{"formula": "interstitial S inside the layer of free-standing Janus 2H-WSSe monolayer", "xc": "rev-vdW-DF2", "remark": "the same atoms are lower as another defect; not checked against measurements", "binding energy of the free neutral atom to the sheet (positive if bound) [eV]": -1.86}
{"formula": "amorphous GaZnO_x (Ga/Zn = 2/1)", "case": "Ga atom (neighbours O at 1.86, 1.97, 1.99 and 1.99 Å; H at 1.62 Å; nearest metal Ga at 2.69 Å; 1.62 Å from the defect) at an O vacancy holding one H (charge -1; as H on metal; the missing O was bonded to 3 Ga; nearest metals Ga at 1.8 Å, Ga at 2.4 Å, Ga at 2.5 Å, Ga at 2.6 Å and Zn at 3.0 Å)", "xc": "HSE06 on r2SCAN geometries", "remark": "such values missed their lab check; a learned potential made the glass; metals trap two of the electrons, and in HSE06 such forms are almost never as stable as charge +1; the sign means little, as η is near 1", "NQCC C_Q for Ga-71 [MHz]": 12.7, "EFG asymmetry parameter η": 0.99}
{"formula": "amorphous Si2N2O with 1.7 NH2, 3.4 OH and 3.4 NH per nm²", "case": "reaction O-[C3H9Si]* + MoCl5 → O-MoCl4* + [C3H9Si]Cl at a full inhibitor layer of (dimethylamino)trimethylsilane (bound by SiMe3(NMe2) + H* → SiC3H9* + C2H7N; 2.5 per nm²), 1.18 nm² cell, gas at 10 Pa", "xc": "transition-state theory on HSE06-D3(BJ)//r2SCAN+rVV10", "remark": "not checked against measurements; from a constrained structure, not a true saddle; its edge-sharing tetrahedra may be unusually reactive; its electronic state is in doubt; one patch of a glass that a learned potential made; the slab has a lower form; with estimated vibrations", "base-10 logarithm of the unimolecular rate constant from the adsorbed state in s⁻¹ at 400 °C": -3.5}
{"formula": "reaction SiFClBr₂(g) + e⁻ → SiClBr₂⁺(g) + F(g) + 2e⁻", "xc": "r2SCAN-D4//ωB97X-D3(BJ)", "remark": "not checked against measurements", "thermochemical threshold Eth(0 K) [eV]": 14.08}
{"formula": "clean TiN(100)", "case": "reaction Mo(NtBu)2(NMe2)2 → Mo(NtBu)2(NMe2)* + NMe2* (Mo(NtBu)2(NMe2)2 = bis(tert-butylimido)bis(dimethylamido)molybdenum) at a full inhibitor layer of acetic acid (bound by AcOH → C2H3O2* + ½ H2; 5.6 per nm²), less one molecule per cell,, 1.78 nm² of surface per supercell", "xc": "optB88-vdW//r2SCAN+rVV10", "remark": "not checked against measurements", "ΔE_rxn (separated reactants → adsorbed products) [eV]": -0.10}
{"formula": "Si(001)-(2×1):H", "case": "reaction SiHCl(g) + H* → SiH2Cl* (insertion in a surface bond) at a surface Ge atom next to Ge, slab model with a 2.36 nm² lateral cell", "xc": "ωB97M-V//r2SCAN+rVV10", "remark": "not checked against measurements", "adsorption energy before reaction (negative if bound) [eV]": -0.71, "product energy referenced to the separated reactants [eV]": -2.43}
{"formula": "the reaction Si2H6* → SiH3SiH2* + H* on Mo(110) precovered with 4.5 N(CH3)2 per nm²", "case": "1.12 nm² cell", "xc": "r2SCAN+rVV10//rev-vdW-DF2", "remark": "the same calculation in rev-vdW-DF2 missed its lab check on clean surfaces' barriers; it may split as it lands; the saddle is mainly another motion than the bond's breaking", "intrinsic activation energy of the surface step, from the adsorbed reactant [eV]": 0.85}
{"formula": "cyclo[CH2CH2CH2CH2CH2] adsorbed on Si-terminated NbSi2(10-12)", "xc": "r2SCAN+rVV10//rev-vdW-DF2", "remark": "the same calculation in rev-vdW-DF2 missed its lab check on binding energies", "adsorption Gibbs free energy ΔG_ads(T, p) at T = 200 °C and p = 10 Pa, harmonic approximation [eV]": 0.71, "adsorption Gibbs free energy ΔG_ads(T, p) at T = 300 °C and p = 10 Pa, harmonic approximation [eV]": 0.93, "adsorption Gibbs free energy ΔG_ads(T, p) at T = 400 °C and p = 10 Pa, harmonic approximation [eV]": 1.16}
{"formula": "a Si dangling bond (backed by two Si and one O) near the interface of ZrO2/SiO2 on Si(001)", "case": "0.6 Å into the Si from interface 1, the upper (001) face of Si against SiO2, Fermi level at the VBM of Si, against H2 molecules", "xc": "HISS", "remark": "one site in one model; not checked against measurements", "defect formation energy from the H-passivated site, charge state +1 [eV]": 0.83, "defect formation energy from the H-passivated site, charge state 0 [eV]": 1.34, "defect formation energy from the H-passivated site, charge state -1 [eV]": 3.03}
{"formula": "gas-phase reaction HfCp2Cl2 + cyclo[NHSiH2NHSiH2] → Hf(cyclo[NSiH2NHSiH2])Cp2Cl + HCl", "case": "second reactant: a molecular model of a silazane ring of two Si; surface modeled: silicon nitride", "xc": "ωB97X-D3(BJ)", "remark": "a structure keeps a stray imaginary mode", "entropy of the singlet transition state relative to the separated reactants at 298 K and 1 bar [J/(mol K)]": -182.4, "change in zero-point energy on going from the free reactants to the singlet transition state [kJ/mol]": -8.4}
{"formula": "I loss from SiI₂CH₃* to give SiICH₃* and I* on the Si-terminated (101̄1) facet of hexagonal-phase MoSi₂", "xc": "rev-vdW-DF2", "remark": "the surface itself rearranges", "r(Si···I) of the scissile bond in the transition structure [Å]": 3.06, "transition-state imaginary-mode wavenumber with immobile slab atoms, sign dropped [cm⁻¹]": 120, "net adsorbate charge at the transition state from Bader analysis [e]": -0.31, "ZPE correction to the forward barrier [eV]": -0.02}
{"formula": "cubic Ni", "sg": "Fm3̄m", "case": "Cl at a vacancy trap site, ferromagnetic state, Cl–Ni coordination number 12", "xc": "RPBE", "lowest of the three local vibrational mode energies of Cl (host atoms fixed) [meV]": 12, "second-lowest of the three local vibrational mode energies of Cl (host atoms fixed) [meV]": 12, "highest of the three localised-mode energies of chlorine (frozen host) [meV]": 17}
{"formula": "amorphous InGaZnO₄ with a low mass density of 5.53 g cm⁻³", "case": "O vacancy (charge +1; the missing O was bonded to 2 In and 1 Ga; nearest metals Ga at 1.3 Å, In at 1.9 Å, In at 2.7 Å, Ga at 3.3 Å and Zn at 3.6 Å)", "xc": "DFT-HSE06", "remark": "not checked against measurements; a learned potential made the glass", "Eq − ½(E_(q−1) + E_(q+1)) (> 0: charge state q never stable) [eV]": 0.96}
{"formula": "decomposition of adsorbed WO₂(C₂H₄)Cl to adsorbed WO₂Cl and adsorbed C₂H₄ on the W(110) surface", "xc": "harmonic transition-state theory on optB88-vdW//rev-vdW-DF2", "remark": "the same calculation in rev-vdW-DF2 missed its lab check on barriers", "log10 of the forward rate constant in s⁻¹ at 200 °C": 4.7, "log10 of the forward rate constant in s⁻¹ at 300 °C": 6.2, "log10 of the forward rate constant in s⁻¹ at 400 °C": 7.2, "log10 kb (s⁻¹ per site, unit coverages) at 300 °C": 2.3}
{"formula": "layer of atomic H on the Ru(0001) surface", "case": "H coverage of 15.7 atoms/nm²", "xc": "rev-vdW-DF2", "remark": "this method missed its lab check on pure metals", "mean adsorption energy per H atom (H taken from gaseous ½ H2, negative if exothermic) [eV]": -0.55}
{"formula": "clean Ir(111)", "case": "C atom (bonded to 3 H and Al) of intact adsorbed AlMe2(OiPr), θ = 0.98 nm⁻²", "xc": "r2SCAN on r2SCAN+rVV10 geometries", "remark": "partly dissociated, with a bond stretched by over 18%", "ground-state Bader charge of C [e]": -0.74, "Bader charge of C with the core hole (hole charge included) [e]": -1.36, "number of electrons gained by the adsorbate on core-hole formation from Bader analysis, which overestimates the charge transfer": 0.46}
{"formula": "amorphous InGaO_x (In/Ga = 1/1)", "case": "Ga atom (bonded to 4 O; 3.79 Å from the defect) at interstitial H (charge +1; as a hydroxyl; nearest metals Ga at 2.4 Å, In at 2.6 Å, In at 2.6 Å, In at 2.9 Å and In at 3.2 Å)", "xc": "DFT-r2SCAN", "remark": "such values missed their lab check; a learned potential made the glass", "NQCC C_Q for Ga-71 [MHz]": -25.1, "EFG asymmetry parameter η": 0.61}
{"formula": "exchange reaction NbBr₅(g) + SiH₂Cl₂(g) → NbBr₄Cl(g) + SiH₂BrCl(g)", "xc": "ωB97X-D3(BJ)", "Nb-Cl bond length in the first product (bond formed by the reaction) [Å]": 2.30, "Mayer bond order of the new Nb-Cl bond in the first product": 1.14, "Hirshfeld atomic charge of niobium in product 1 [e]": 0.63, "Si–Br internuclear separation for the new bond in the second-listed product [Å]": 2.20, "Mayer bond order of the new Si-Br bond in the second product": 1.18, "partial atomic charge of silicon in the second product (Hirshfeld method) [e]": 0.33}
{"formula": "non-crystalline In–Ga–Zn oxide with [In]:[Ga]:[Zn] = 3:1:2", "case": "In atom (bonded to 4 O and 1 H; to 5 O without the defect; 2.16 Å from the defect) at an O vacancy holding one H (charge +1; as H on metal; the missing O was bonded to 2 In and 1 Ga; nearest metals Ga at 1.8 Å, In at 2.2 Å, In at 2.4 Å, Ga at 3.4 Å and Zn at 3.5 Å)", "xc": "HSE06 on r2SCAN geometries", "remark": "such values missed their lab check, which had only other elements; a learned potential made the glass; the sign means little, as η is near 1", "¹¹⁵In nuclear quadrupole coupling constant (C_Q) [MHz]": 144}
{"formula": "YPd2Ge", "sg": "Pnma", "case": "r2SCAN structure, axes c < b < a", "xc": "LAK", "average carrier speed at the Fermi level [×10⁵ m/s]": 3.62}
{"formula": "non-crystalline In–Ga–Zn oxide with [In]:[Ga]:[Zn] = 4:1:1", "case": "O atom (neighbours Ga at 1.86 Å (which has 4 O), Zn at 2.01 Å (4 O), In at 2.14 Å (5 O), In at 2.28 Å (5 O); 2.78 Å from the defect) at an O vacancy holding one H (charge +1; as H on metal; the missing O was bonded to 3 In and 1 Ga; nearest metals In at 2.2 Å, In at 2.2 Å, In at 2.3 Å, Ga at 2.4 Å and In at 3.1 Å)", "xc": "r2SCAN ΔSCF", "remark": "not checked against measurements; a learned potential made the glass; without the cell's charged background, about 0.2 eV higher per unit of positive charge", "O 1s core-level shift (CLS) from the mean O binding energy in the pristine film [eV]": 0.41}
{"formula": "a-HfO₂ with an OH site density of 6.7 sites/nm²", "case": "reaction [CHO2]* + HfCl4 → Cl* + [CHO2]HfCl3* at a full inhibitor layer of HCOOH (bound by HCOOH + OH* → CHO2* + H2O; 6.7 per nm²), less one molecule per cell,, at a gas pressure of 10 Pa, in a 1.19 nm² simulation cell", "xc": "transition-state theory on ωB97M-V//r2SCAN+rVV10", "remark": "not checked against measurements; from a constrained structure, not a true saddle; in the adsorbed product the ligand only bridges to the surface; one patch of a glass that a learned potential made; other bonds change too; the product can fall back, so it assumes a further step that takes 1 s; with estimated vibrations", "log10 of the net rate per site in s⁻¹ at 150 °C, ignoring competing reactions": 0.2, "log10 of the net rate per site in s⁻¹ at 250 °C, ignoring competing reactions": -0.7, "log10 of the net rate per site in s⁻¹ at 350 °C, ignoring competing reactions": -2.7}
{"formula": "transition state of the gas-phase protolysis CoCp(CO)2 + CH3OH → Co(CH3O)(CO)2 + CpH", "case": "via the spin-singlet route", "xc": "ωB97X-D3(BJ)", "imaginary frequency magnitude [cm⁻¹]": 761, "Hirshfeld charge of the first reactant fragment [e]": 0.08}
{"formula": "HfF4(100)", "case": "reaction Hf(OCH3)4* → Hf vacancy + Hf(OCH3)4(g) at a top Hf atom (originally bonded to 6 F), 1.52 nm² cell", "xc": "rev-vdW-DF2//r2SCAN+rVV10", "remark": "not checked against measurements; a state may be metastable", "E_des(etch product) [eV]": 3.33}